Q: What does PBEsol give for tetragonal LaRu2Cu2C (P4/mmm) (remark: without LO-TO splitting)?
A: The highest zone-center phonon is 497 cm-1.

Task: estimate the PET-MAD-S 1.6 (machine-learned potential) result for monoclinic Ba2Ca2SiGeS8 (Pm).
Answer: volume 25.3 Å³/atom

Task: estimate the r2SCAN+SOC result for monoclinic Ga2InNSbAs (Cm) (remark: doubtful: it includes the strain energy of another functional's geometry).
Answer: energy of mixing from Ga2InNSb2 and Ga2InNAs2 in the Imm2 structure 18.18 meV/atom

Task: estimate the r2SCAN+rVV10+SOC result for orthorhombic ordered Nb2Te0.5S0.5 (Imma).
Answer: formation energy -0.59 eV/atom

Task: estimate the PBEsol result for cubic BaCaZnCd (F-43m) (remark: doubtful).
Answer: electron-phonon coupling constant λ 0.663

Task: estimate the PBEsol result for tetragonal LaOBr (P4/nmm) (remark: without LO-TO splitting).
Answer: highest zone-center phonon 444 cm-1

Task: estimate the r2SCAN result for h-ZrRuP (remark: doubtful: the average over energy may be far from the value at the Fermi level itself, and can even change the other way).
Answer: density of states within about 0.2 eV of the Fermi level 0.610 states/eV per atom

Task: estimate the EAM (force field) result for tetragonal Zr2NiAl8 (P4/mmm).
Answer: volume 18.2 Å³/atom

Q: What does r2SCAN give for cubic Mg2SiSe4 (Fd-3m)?
A: The hole mass (harmonic mean over directions) is 0.600 m_e.

Q: What does HSE06 give for ZnZr2Sn (I4/mmm)?
A: The formation energy is -0.44 eV/atom.

Task: estimate the HSE12s result for orthorhombic Co2AlSi (Immm).
Answer: magnetic moment 0.44 μB/atom

Q: What does HSE06 give for trigonal PbGeSi4 (P3m1) (remark: doubtful)?
A: The calculated band gap is 0.23 eV.